[DFT (PBEsol)] AuKCl₂ (space group P6₃/mmc): static ε_r = 3.8
[PET-OMat-S (machine-learned potential)] PdRhTi₄ (space group P4/mmm): lowest q = 0 optical phonon frequency ν_opt (minus sign if imaginary) = 97.56 cm⁻¹
[HSE06 hybrid DFT] Hg₂CdMg₃Se₂Te₄ (space group P1): D_calc = 5.417 g/cm^3, average nearest-neighbor distance = 2.688 Å, lattice parameter a = 7.769 Å, length of lattice vector b = 7.769 Å, lattice constant c = 7.779 Å, mean bond length at the Cd site for 4-fold coordination = 2.787 Å
[r2SCAN meta-GGA] ZnCdMg₂Se₄ (space group P4̄m2): D_calc = 4.333 g/cm^3, average nearest-neighbor distance = 2.545 Å, lattice parameter a = 4.182 Å, lattice constant c = 11.88 Å, average of the 4 shortest interatomic distances from the Se site = 2.566 Å
[rev-vdW-DF2] AuTi₃ (space group I4/mmm) (remark: doubtful): average Fermi velocity = 1.770 10⁵ m/s
[r²SCAN+SOC] AlKSeTe (space group I2₁2₁2₁), +2.4% uniaxial strain parallel to [010]: calculated direct gap E_g,dir = 2.880 eV
[BEEF-vdW] MoZrTe₄ (space group Pmmn): formation enthalpy = -0.43 eV/atom
[PET-OMAD-S (machine-learned potential)] 2H-silicon carbide, under +2.25% shear between [112̄0] and [11̄00]: E_strained − E_unstrained = 3.038 meV atom⁻¹, shear stress component = 4.191 GPa
[PET-OMat-S (machine-learned potential)] Cd₂SiGePAs₃ (space group P1): formation enthalpy = -0.11 eV/atom
[PBEsol+DMFT] PdLaSi (space group I4₁md): largest local d moment surviving at long times in the paramagnet = 0.012 Bohr magnetons, largest instantaneous d-shell magnetic moment = 0.754 Bohr magnetons, mass enhancement m*/m = 1.007
[DFT (PBEsol)] MgAgKS₂ (space group P2/c): K_0 = 20 GPa
[BEEF-vdW] SnRbH₂ (space group C2): cell volume per atom = 31.5 A^3/atom
[r²SCAN+D3(BJ)] AlPS₂Se₂ (space group C2): cell volume per atom = 24.0 A^3/atom
[PET-OMat-S (machine-learned potential)] Zn₃Mg₂S₃Te₂ (space group R3m), +1% uniaxial strain parallel to [11̄00]: E_strained − E_unstrained = 0.462 meV atom⁻¹, uniaxial stress σ (positive in tension) = 0.596 GPa
[PBEsol on HSE06 bands + spin-orbit coupling] AlSiS (space group R-3m), +1.5% biaxial strain in the (0001) plane (remark: doubtful): isotropic average of the electron mobility at T = 300 K = 55.14 cm² V⁻¹ s⁻¹, electron drift mobility at 300 K, perpendicular to the strain plane = 37.38 cm² V⁻¹ s⁻¹, hole mobility perpendicular to the strained plane at 300 K = 0.151 cm² V⁻¹ s⁻¹
[DFT-LDA] Al₃Ru₅ (space group P6̄m2): calculated bandgap = 0.00 eV
[r2SCAN meta-GGA] Au2Si (space group Fm-3m): lattice parameter a = 5.985 Å, D_calc = 13.08 g/cm^3, average nearest-neighbor distance = 2.591 Å, d_min(Au–any atom) = 2.591 Å
[DFT (PBEsol)] Sn₂In₂AuSb (space group R3̄m): cell volume per atom = 25.0 A^3/atom
[r²SCAN+SOC] VC₂ (space group P6/mmm), at the lattice parameters of VB₂: density of electronic states g(E) within roughly 0.2 eV on either side of the Fermi level = 0.713 states/eV per atom, highest spin magnetic moment among all atomic sites = 0.789 Bohr magnetons, max. abs. orbital moment on a single atom = 0.014 Bohr magnetons
[HSE06 hybrid DFT] HfZr3B4 (space group Cm): formation enthalpy = -0.77 eV/atom
[r2SCAN meta-GGA] PbTa2O6 (space group C2/m): highest zone-center phonon frequency of the computed cell = 838.3 cm⁻¹
[PBEsol+DMFT] NiAu₃ (space group P6₃/mmc): largest local d moment surviving at long times in the paramagnet = 0.565 Bohr magnetons, largest instantaneous d-shell magnetic moment = 1.016 Bohr magnetons, mass enhancement m*/m = 2.736
[PET-OMat-S (machine-learned potential)] CuCoW (space group Imm2): K_0 = 227 GPa
[PET-OMat-S (machine-learned potential)] Ag₃Nb (space group P4/nmm): formation enthalpy = 0.13 eV/atom